First-principles data

Q: What does PBE give for hafnium zirconium tin oxide (HfZr2SnO8) in C222, no. 21?
A: The mean electron mass is 1.05 m_e.